Computed values

Calculations on CsLaSnI6 (space group P312) with r2SCAN+rVV10 yield an effective hole mass parallel to the ab plane of 3.5 m_0 and a hole effective mass along c of 4.1 m_0.
Calculations on EuAg2Te2 (space group #164) with r2SCAN+rVV10 yield an effective hole mass parallel to the ab plane of 1.2 m_0 and a hole effective mass along c of 1.7 m_0.
Calculations on Sr2ScWO6 (space group #2) with r2SCAN+U yield a hole effective mass at 14° from the normal to the ac plane of 3.4 m_0 and a m*_h (14° off [10−1]) of 4.2 m_0.
With r2SCAN+rVV10, we obtain for Na3TcBr7 (space group #8) a hole mass 8° off the bc-plane normal of 9.5 m_0.